Calculations on an O atom (bonded to 1 In and 2 Zn; 2.70 Å from the defect) at an O vacancy (charge 0; the missing O was bonded to 1 In, 1 Ga and 1 Zn; nearest metals Zn at 1.3 Å, Ga at 2.0 Å, In at 2.4 Å, Ga at 3.2 Å and Ga at 3.5 Å) in amorphous InGaZnO4 (cooled at 270 K/ps) with r²SCAN (remark: not checked against measurements; a learned potential made the glass; with the core hole its sign may differ) yield an O 1s binding energy shift without final-state effects, relative to the O average in the defect-free film of -0.49 eV and an O 1s BE shift (initial state only, same atom, defective minus pristine) of 0.36 eV.